With r²SCAN, we obtain for the (001) facet of Zr$_{3}$Rh$_{7}$Si$_{4}$ [C2/m] (Rh termination above Zr) a work function Φ of 3.96 eV.
With r²SCAN, we obtain for the (001) surface of Y5PdAl4 [P4/mmm] (ending in Y over Pd) a work function Φ of 3.29 eV.